We ran r2SCAN+rVV10 with HSE06 band edges on Pnma Co2Si(101) on C2/m MgMoO4(110) (remark: this method failed a lab check: a barrier's change between two metals on one substrate) and found that its φBn is 1.37 eV and its φBp is 3.75 eV.
We ran r2SCAN+rVV10 with HSE06 band edges on the I4_1/amd MoB (001)/F-43m SiGe (110) interface (remark: this method failed a lab check: a barrier's change between two metals on one substrate) and found that its φBn is 0.327 eV and its φBp is 0.681 eV.
When single-layer α-In2Se3 (octahedral In down)/Ag (111) is calculated with r2SCAN+rVV10 with HSE06 band edges (remark: this method failed a lab check: a barrier's change between two contacts, against spectra), the φBn is -0.519 eV and the φBp is 2.06 eV.
We ran r2SCAN+rVV10 with HSE06 band edges on P63/mmc C(0001) on P4mm BaTiO3(100) (remark: this method failed a lab check: a barrier's change between two metals on one substrate) and found that its φBn is 2.61 eV and its φBp is 0.673 eV.
When single-layer HfS2/NbSe2 is calculated with r2SCAN+rVV10 with HSE06 band edges (remark: this method failed a lab check: a barrier's change between two contacts, against spectra), the φBn is 0.843 eV and the φBp is 1.21 eV.
When Zn on top of ZnS (001) is calculated with r2SCAN with HSE06 band edges (remark: this method failed a lab check: a barrier's change between two contacts on one III–V crystal; this method failed a lab check: a barrier's change between two nitrides or other such compounds on Si or Ge), the φBn is 1.20 eV and the φBp is 2.16 eV.
When the P6/mmm LaCu2 (0001)/R-3 CaSnO3 (0001) interface is calculated with r2SCAN+rVV10 with HSE06 band edges (remark: this method failed a lab check: a barrier's change between two metals on one substrate), the φBn is -0.593 eV and the φBp is 5.40 eV.
When amorphous Hf0.6Si0.4O2 on 4H-SiC is calculated with r2SCAN with hybrid band edges (remark: a learned potential made the glass; this method failed a lab check: barrier for electrons), the Ec(Hf0.6Si0.4O2) - Ec(4H-SiC) is 1.78 eV.
When Fm-3m CoSi2(110) on F-43m CdSe(110) is calculated with r2SCAN+rVV10 with HSE06 band edges (remark: this method failed a lab check: a barrier's change between two metals on one substrate), the φBn is -0.195 eV and the φBp is 1.59 eV.
We ran r2SCAN+rVV10 with HSE06 band edges on Fm-3m LaS(100) on Fm-3m CaSe(100) (remark: this method failed a lab check: a barrier's change between two metals on one substrate) and found that its φBn is 0.451 eV and its φBp is 2.40 eV.
When Tb on top of ZnS (110) is calculated with r2SCAN with HSE06 band edges (remark: this method failed a lab check: a barrier's change between two contacts on one III–V crystal; this method failed a lab check: a barrier's change between two nitrides or other such compounds on Si or Ge; 4f levels left out), the φBn is 1.14 eV and the φBp is 2.21 eV.
We ran r2SCAN+rVV10 with HSE06 band edges on the Im-3m V (111)/Fm-3m Rb2PtCl6 (111) interface (remark: this method failed a lab check: a barrier's change between two metals on one substrate) and found that its φBn is 1.24 eV and its φBp is 1.77 eV.
We ran r2SCAN+rVV10 with HSE06 band edges on the Pnma PtSi (101)/P2_1/m ZrSe3 (001) interface (remark: this method failed a lab check: a barrier's change between two metals on one substrate) and found that its φBn is 0.198 eV and its φBp is 0.748 eV.
When Os (0001) on TiO2 (101) (rutile structure) is calculated with r2SCAN+rVV10 with HSE06 band edges, the φBn is 0.860 eV.
We ran r2SCAN+rVV10 with HSE06 band edges on Cd (0001) on CaF2 (111) (fluorite structure) and found that its φBn is 3.44 eV.
We ran r2SCAN+rVV10 with HSE06 band edges on Fm-3m HoTe(100) on Imma Zn2SnO4(001) [spinel (100)] (remark: this method failed a lab check: a barrier's change between two metals on one substrate; 4f levels left out) and found that its φBn is -0.214 eV and its φBp is 3.03 eV.
When Fm-3m Ag(111) on Pnma GeS(001), fit 3 is calculated with r2SCAN+rVV10 with HSE06 band edges (remark: this method failed a lab check: a barrier's change between two metals on one substrate), the φBn is 0.762 eV and the φBp is 0.927 eV.
When the Im-3m Na (100)/P6_3/mmc Na3P (0001) interface is calculated with r2SCAN+rVV10 with HSE06 band edges (remark: this method failed a lab check: a barrier's change between two metals on one substrate), the φBn is -0.166 eV and the φBp is 1.32 eV.
When AgMg (110) on LaAlO3 (10−10) (rhombohedral perovskite structure) is calculated with r2SCAN+rVV10 with HSE06 band edges, the φBn is 1.33 eV.
When the P6_3mc MoN (10-10)/R-3m CuAlO2 (01-12) interface is calculated with r2SCAN+rVV10 with HSE06 band edges (remark: this method failed a lab check: a barrier's change between two metals on one substrate), the φBn is 1.49 eV and the φBp is 2.00 eV.
When the P6_3/mcm Zr5Ge3 (0001)/P6_3/mmc CaIn2P2 (0001) interface is calculated with r2SCAN+rVV10 with HSE06 band edges (remark: this method failed a lab check: a barrier's change between two metals on one substrate), the φBn is 1.00 eV and the φBp is 0.137 eV.
We ran r2SCAN+rVV10 with HSE06 band edges on the Pm-3m SrHg (100)/P-31m CdAs2O6 (10-10) interface (remark: this method failed a lab check: a barrier's change between two metals on one substrate) and found that its φBn is -0.111 eV and its φBp is 4.33 eV.
When the Fm-3m Au (100)/I-43d Th3P4 (100) interface is calculated with r2SCAN+rVV10 with HSE06 band edges (remark: this method failed a lab check: a barrier's change between two metals on one substrate), the φBn is -0.107 eV and the φBp is 0.653 eV.
We ran r2SCAN with HSE06 band edges on HfSi on top of Si (001) (remark: this method failed a lab check: a barrier's change on adding atoms) and found that its φBn is 0.419 eV and its φBp is 0.700 eV. In experiments on HfSi on Si, the Schottky barrier for electrons is 0.53 eV (n-type Si).